Computed values

Compound & Case & Theory & Distance from the Ti atom to its nearest neighbour, C (charge +1) [Å] & Displacement of the Ti atom from the lattice site (charge +1) [Å] & Distance from the Ti atom to its nearest neighbour, C (charge 0) [Å] & Displacement of the Ti atom from the lattice site (charge 0) [Å] & Distance from the Ti atom to its nearest neighbour, C (charge -1) [Å] & Displacement of the Ti atom from the lattice site (charge -1) [Å] \\
\hline
cubic diamond (C) & point defect Ti_C & DD-RSH-CAM & 1.80 & 0.47 & 1.78 & 0.50 & 1.82 & 0.06 \\